Li₂MgIn (Fm3̄m, no. 225)
functional: PBEsol+D3(BJ)
volume: 17 Å³/atom

Al₃B₅P₈ (Pmm2, no. 25)
functional: rev-vdW-DF2
computed band gap: 0.7 eV

NaAgClBr (R3m, no. 160), biaxial ε_∥ = +1%, (0001) plane
functional: MACE-MPA-0 (machine-learned potential)
energy relative to the unstrained cell: 0.569 meV/atom
mean in-plane stress, positive in tension: 0.365 GPa

Hf₃SnS₈ (P3̄m1, no. 164), biaxial ε_∥ = +3%, (0001) plane
functional: SevenNet-l3i5+D3(BJ) (machine-learned potential)
energy relative to the unstrained cell: 18.53 meV/atom
mean in-plane stress, positive in tension: 4.343 GPa

RuIrO₄ (Cmmm, no. 65)
functional: DFT-LDA
density of states within about 0.2 eV of the Fermi level: 0.475 states/eV per atom

PbSiGe2 (P-4m2), on the lattice of SnSiGe2
functional: SevenNet-l3i5 (machine-learned potential)
shear modulus (Hill average): 19.86 GPa
Young's modulus (Hill average): 55.15 GPa
elastic constant C11: 113.8 GPa
elastic constant C12: 66.41 GPa
elastic constant C13: 71.01 GPa
elastic constant C33: 97.11 GPa

HfTaGe₂ (P4/mmm, no. 123)
functional: GGA-PBEsol
bulk modulus: 146 GPa

HfSiO₄ (F4̄3m, no. 216), pressure: 1.5 GPa
functional: GGA-PBEsol
remark: doubtful
lowest optical phonon at the zone centre (negative if imaginary): -41.69 cm⁻¹

rock-salt ZrN (Fm-3m), +1.2% biaxial strain in the (001) plane
functional: PET-MAD-S 1.6 (machine-learned potential)
lowest optical phonon at the zone centre (negative if imaginary): 443.5 cm⁻¹

ordered Hf₀.₂₅Ti₀.₇₅O₂ (P4̄m2, no. 115), biaxial ε_∥ = -0.5%, (100) plane
functional: GGA-PBEsol
computed band gap: 2.1 eV

ordered Ga₀.₇₅Al₀.₂₅P₀.₂₅As₀.₇₅ (Cm, no. 8)
functional: r²SCAN
electron effective mass: 0.11 m_e

Mo3W5N8 (C2/m)
functional: PET-OMat-S (machine-learned potential)
remark: doubtful: the cells may differ in a second way, such as a distortion that only some of them made, so their differences needn't come from the stated change
formation energy: -0.4 eV/atom

HfZr2N3 (P-3m1), +0.5% uniaxial strain along [11-20]
functional: PET-OMat-S (machine-learned potential)
volume: 12 Å³/atom

ordered Ta₀.₂₅Nb₀.₇₅P (Cc, no. 9), Cc ordered phase, 38% dissimilar pairs
functional: GGA-PBEsol
volume: 16 Å³/atom

Se (P3₁21, no. 152), biaxial ε_∥ = +0.75%, (0001) plane
functional: PBE+D3(BJ)
lowest optical phonon at the zone centre (negative if imaginary): 125.6 cm⁻¹

MgLa₂O₄ (I4/mmm, no. 139), shear strain of +1.5% between the [110] and [001] directions
functional: GGA-PBEsol
mean distance to the nearest neighbour: 2.118 Å
shortest distance from La to its first shell of neighbours: 2.304 Å
longest distance from La to its first shell of neighbours: 2.805 Å